Simulation summary

At the LAK on r2SCAN geometries level, bulk BP (F-43m) in which 1.56% of the boron sites are occupied by silicon (impurity density 6.7×10²⁰ cm⁻³) (periodic dopants in the neutral charge state, lattice vectors of the r2SCAN-relaxed undoped host, spin-orbit effects omitted) (remark: the same calculation in HSE06 missed its lab check) shows an EF − EV of 1.901 eV, a m*_opt (electrons) of 0.383 m_e and a plasma energy Ep without background dielectric screening of 1.55 eV.

At the r²SCAN level, bulk AlP (F-43m) in which 1.56% of the aluminum sites are occupied by tin (impurity density 3.8×10²⁰ cm⁻³) (periodic dopants in the neutral charge state, lattice vectors of the r2SCAN-relaxed undoped host, spin-orbit effects omitted) (remark: the same calculation in HSE06 missed its lab check) shows an EF − EV of 2.144 eV, a m*_opt (electrons) of 0.395 m_e and a plasma energy Ep without background dielectric screening of 1.15 eV.

According to LAK on r2SCAN geometries, niobium-doped α-Ga2O3, R-3c, with Nb substituting for 1.56% of the Ga atoms (6.5×10²⁰ /cm³) (periodic dopants in the neutral charge state, lattice vectors of the r2SCAN-relaxed undoped host, spin-orbit effects omitted) (remark: the same calculation in HSE06 missed its lab check; dopant states pin the Fermi level, so the carrier count is an estimate) has an EF − EV of 4.002 eV.

At the r²SCAN level, SnO2 (P42/mnm) with I on 3.12% of the O sites (1.7×10²¹ cm⁻³) (periodic array of neutral dopants, at the undoped r2SCAN lattice, site symmetry m, no spin-orbit coupling) (remark: the same calculation in HSE06 missed its lab check; the host is distorted throughout the cell; another form is close in energy, and other methods may prefer it; the Fermi level is uncertain) shows an EF − EV of 3.553 eV and an increase in the optical absorption threshold energy of 2.003 eV.

According to r²SCAN, anatase TiO2 (I41/amd) with W at 6.25% of the Ti positions and a dopant density of 1.8 × 10²¹ /cm³ (periodic dopants in the neutral charge state, lattice vectors of the r2SCAN-relaxed undoped host, spin-orbit effects omitted) (remark: the same calculation in HSE06 missed its lab check; the band is ill-defined at some k-points; the Fermi level is uncertain) has an EF − EV of 3.331 eV.

According to r²SCAN, wurtzite CdS (P63mc) with In on 6.25% of the Cd sites (1.2×10²¹ cm⁻³) (periodic array of neutral dopants, at the undoped r2SCAN+rVV10 lattice, no spin-orbit coupling) (remark: the same calculation in HSE06 missed its lab check; the Fermi level is uncertain) has an EF − EV of 2.732 eV and an increase in the optical absorption threshold energy of 1.301 eV.

At the TASK on r2SCAN geometries level, substitutionally Zr-doped MgZnO2 (Pmc21), Zr_Mg on 3.12% of the Mg sites, 6.6×10²⁰ cm⁻³ (ordered alloy, periodically repeated neutral dopants, lattice constants fixed at the undoped r2SCAN values, no SOC) (remark: the same calculation in HSE06 missed its lab check) shows an EF − EV of 4.667 eV, an increase in the optical absorption threshold energy of 0.897 eV, a m*_opt (electrons) of 0.513 m_e and a plasma energy Ep without background dielectric screening of 1.89 eV.

At the LAK on r2SCAN geometries level, MgZnO2 (Pmc21) with Sb on 6.25% of the Mg sites (1.3×10²¹ cm⁻³) (ordered alloy, periodic array of neutral dopants, at the undoped r2SCAN lattice, site symmetry m, no spin-orbit coupling) (remark: the same calculation in HSE06 missed its lab check; another form is close in energy, and other methods may prefer it; the Fermi level is uncertain) shows an EF − EV of 3.882 eV and an increase in the optical absorption threshold energy of 1.040 eV.

According to TASK on r2SCAN geometries, GaSb (space group F-43m) doped with Si to 1.1×10²¹ cm⁻³ (6.25% substitution of Ga) (neutral dopants in a periodic supercell, lattice constants fixed at the undoped r2SCAN+rVV10 values, without SOC) (remark: the same calculation in HSE06 missed its lab check; the sampled k-points may miss some valleys) has an EF − EV of 1.511 eV, an increase in the optical absorption threshold energy of 0.696 eV, a m*_opt (electrons) of 0.205 m_e and a plasma energy Ep without background dielectric screening of 2.72 eV.